At the r²SCAN level, wurtzite InSb shows a theoretical Eg of 0.15 eV. Measurements on InSb (zincblende, F-43m) find a band gap of 0.18 eV (298 K).
At the optB88-vdW level, HfSnS2Se2 (space group #6) (+2% uniaxial deformation along [001]) shows a theoretical Eg of 0.00 eV.